Simulation summary

angelellite (As2Fe4O11) (P-1), tin atom occupying an iron lattice site (Sn_Fe) (site 2 of 2), 1 out of 8 by r²SCAN (remark: not the ground state) => net μ_spin per cell 34 Bohr magnetons, maximum local spin moment 3.983 Bohr magnetons